crystal	space group	theory	result
PtNi2Ag3O6	C2/m	mBEEF	density of states within about 0.4 eV of the Fermi level 0.324 states/eV per atom; spin polarisation near the Fermi level 92.43 %; largest spin moment on one atom 1.379 μB
ScZnSn	Pnma	vdW-DF2	density of states within about 0.4 eV of the Fermi level 0.558 states/eV per atom